[r²SCAN+rVV10] wurtzite Al0.75Sc0.25N carrying Be on the cation sublattice at 8.33% site occupancy and O on the anion sublattice at 8.33% site occupancy, unstressed, disorder represented by a single Al32Sc12Be4N44O4 quasirandom cell: mass density ρ = 3.306 g/cm³, effective polar phonon wavenumber perpendicular to c = 618 cm⁻¹, effective polar phonon frequency along c = 512 cm⁻¹
[PBEsol] Al3Zr (space group I4/mmm), antisite disorder, D023 structure, long-range order parameter 0.49, where 1 is ordered and 0 random (remark: a cell changed shape, which a film might not allow): ρ_calc = 4.05 g/cm³, volumetric strain with respect to the ideal crystal with an equal number of sites (error bar of at least 0.5 percentage points) = 3.6 %